Calculated properties

Formula	Symmetry	Method	Remark	Net moment [μB/atom]
NaNiMnO$_{4}$	P$\bar{1}$	r2SCAN+rVV10	the magnetic order is undecided	0.3